Calculations on triclinic AmB2O4Cl (space group No. 2) with hybrid DFT (HSE06) yield a calculated smallest direct band-gap energy Eg,dir of 3.29 eV. Calculations on RbCu2BrCl2 (space group P21/m) with hybrid DFT (HSE06) yield a calculated smallest direct band-gap energy Eg,dir of 3.27 eV and a bandgap calculated with spin–orbit coupling (SOC) of 3.24 eV. With hybrid DFT (HSE06), we obtain for tetragonal Fr3MnH5 (space group No. 140) a calculated smallest direct band-gap energy Eg,dir of 3.02 eV and a bandgap calculated with spin–orbit coupling (SOC) of 3.01 eV. Calculations on AcMgON (space group Pca21) with hybrid DFT (HSE06) yield a calculated smallest direct band-gap energy Eg,dir of 2.14 eV, a bandgap calculated with spin–orbit coupling (SOC) of 1.93 eV and a calculated minimum direct band gap with spin-orbit coupling of 1.95 eV. With hybrid DFT (HSE06), we obtain for C16H16ClNO4 (space group Cc) a calculated smallest direct band-gap energy Eg,dir of 3.97 eV and a bandgap calculated with spin–orbit coupling (SOC) of 3.97 eV. Calculations on LuAgS2 (space group I41/amd) with hybrid DFT (HSE06) yield a calculated smallest direct band-gap energy Eg,dir of 3.50 eV and a bandgap calculated with spin–orbit coupling (SOC) of 1.74 eV. With r2SCAN+rVV10, we obtain for orthorhombic RbCeCdS3 (space group No. 63) a calculated smallest direct band-gap energy Eg,dir of 1.07 eV. Calculations on triclinic CaAsO3 (space group No. 2) with hybrid DFT (HSE06) yield a calculated smallest direct band-gap energy Eg,dir of 5.56 eV and a bandgap calculated with spin–orbit coupling (SOC) of 5.36 eV. With hybrid DFT (HSE06), we obtain for monoclinic Rb3DySc2Te6 (space group No. 12) (remark: 4f levels left out) a calculated smallest direct band-gap energy Eg,dir of 2.42 eV. With GW (G0W0@r2SCAN), we obtain for Ag2MgF4 (space group Cmmm) a calculated smallest direct band-gap energy Eg,dir of 4.53 eV, a Z(VBM) of 0.77, a quasiparticle renormalization factor Z at the CBM of 0.85, a bandgap calculated with spin–orbit coupling (SOC) of 4.06 eV and a calculated minimum direct band gap with spin-orbit coupling of 4.46 eV. Calculations on ZnBe2Cl6 (space group C2/c) with hybrid DFT (HSE06) yield a calculated smallest direct band-gap energy Eg,dir of 6.58 eV and a bandgap calculated with spin–orbit coupling (SOC) of 6.53 eV. With hybrid DFT (HSE06), we obtain for monoclinic Ag3MnF7 (space group No. 8) a calculated smallest direct band-gap energy Eg,dir of 1.05 eV. Calculations on monoclinic BaCaFeF7 (space group No. 14) with r2SCAN+U yield a calculated smallest direct band-gap energy Eg,dir of 3.90 eV. With hybrid DFT (HSE06), we obtain for orthorhombic C2H6Br3InSe (space group No. 62) a calculated smallest direct band-gap energy Eg,dir of 4.27 eV and a bandgap calculated with spin–orbit coupling (SOC) of 4.23 eV. With DFT (r2SCAN), we obtain for rhombohedral MgHf(SO4)3 (space group No. 161) a calculated smallest direct band-gap energy Eg,dir of 5.48 eV and a bandgap calculated with spin–orbit coupling (SOC) of 5.40 eV. With hybrid DFT (HSE06), we obtain for trigonal Rb3PaU2O9 (space group No. 164) a calculated smallest direct band-gap energy Eg,dir of 3.90 eV. With hybrid DFT (HSE06), we obtain for orthorhombic Rb2OsF8 (space group No. 44) a calculated smallest direct band-gap energy Eg,dir of 3.31 eV, a bandgap calculated with spin–orbit coupling (SOC) of 2.92 eV and a calculated minimum direct band gap with spin-orbit coupling of 2.94 eV. Calculations on Cs2CaCdBr6 (space group P-3m1) with hybrid DFT (HSE06) yield a calculated smallest direct band-gap energy Eg,dir of 4.48 eV, a bandgap calculated with spin–orbit coupling (SOC) of 4.29 eV and a calculated minimum direct band gap with spin-orbit coupling of 4.36 eV. With hybrid DFT (HSE06), we obtain for trigonal LaCeGeI2 (space group No. 156) a calculated smallest direct band-gap energy Eg,dir of 0.66 eV. With r2SCAN+rVV10, we obtain for rhombohedral HgCdBr2 (space group No. 166) a calculated smallest direct band-gap energy Eg,dir of 2.64 eV and a bandgap calculated with spin–orbit coupling (SOC) of 1.84 eV. Calculations on rhombohedral Rb2K3InPb8 (space group No. 166) with hybrid DFT (HSE06) yield a calculated smallest direct band-gap energy Eg,dir of 0.34 eV, a bandgap calculated with spin–orbit coupling (SOC) of 0.43 eV and a calculated minimum direct band gap with spin-orbit coupling of 0.45 eV. With hybrid DFT (HSE06), we obtain for trigonal TlErGeBr6 (space group No. 149) (remark: 4f levels left out) a calculated smallest direct band-gap energy Eg,dir of 4.19 eV, a bandgap calculated with spin–orbit coupling (SOC) of 3.78 eV and a calculated minimum direct band gap with spin-orbit coupling of 3.96 eV. Calculations on triclinic C16H36I8N4O4Pb3 (space group No. 2) with hybrid DFT (HSE06) yield a calculated smallest direct band-gap energy Eg,dir of 3.92 eV, a bandgap calculated with spin–orbit coupling (SOC) of 3.12 eV and a calculated minimum direct band gap with spin-orbit coupling of 3.14 eV. With hybrid DFT (HSE06), we obtain for KPbInBr6 (space group P-31c) a calculated smallest direct band-gap energy Eg,dir of 3.82 eV, a bandgap calculated with spin–orbit coupling (SOC) of 3.63 eV and a calculated minimum direct band gap with spin-orbit coupling of 3.75 eV. With hybrid DFT (HSE06), we obtain for CsSeH (space group P21/m) a calculated smallest direct band-gap energy Eg,dir of 3.55 eV and a bandgap calculated with spin–orbit coupling (SOC) of 3.39 eV. With hybrid DFT (HSE06), we obtain for monoclinic AgAlP2O7 (space group No. 14) a calculated smallest direct band-gap energy Eg,dir of 5.32 eV and a bandgap calculated with spin–orbit coupling (SOC) of 5.24 eV. Calculations on monoclinic C11H11ClFeSi (space group No. 9) with r2SCAN+rVV10 yield a calculated smallest direct band-gap energy Eg,dir of 3.21 eV. Calculations on triclinic CsP15 (space group No. 2) with hybrid DFT (HSE06) yield a calculated smallest direct band-gap energy Eg,dir of 2.14 eV and a bandgap calculated with spin–orbit coupling (SOC) of 2.01 eV. With r2SCAN+rVV10, we obtain for hexagonal Cs3Zr2I9 (space group No. 194) a calculated smallest direct band-gap energy Eg,dir of 0.76 eV and a bandgap calculated with spin–orbit coupling (SOC) of 0.53 eV. With hybrid DFT (HSE06), we obtain for triclinic C5H7N3OS (space group No. 2) a calculated smallest direct band-gap energy Eg,dir of 5.09 eV and a bandgap calculated with spin–orbit coupling (SOC) of 5.05 eV. With hybrid DFT (HSE06), we obtain for trigonal GeSb4S7 (space group No. 164) a calculated smallest direct band-gap energy Eg,dir of 0.79 eV, a bandgap calculated with spin–orbit coupling (SOC) of 0.70 eV and a calculated minimum direct band gap with spin-orbit coupling of 0.70 eV. With hybrid DFT (HSE06), we obtain for hexagonal GdHICl (space group No. 186) a calculated smallest direct band-gap energy Eg,dir of 4.34 eV and a bandgap calculated with spin–orbit coupling (SOC) of 3.87 eV.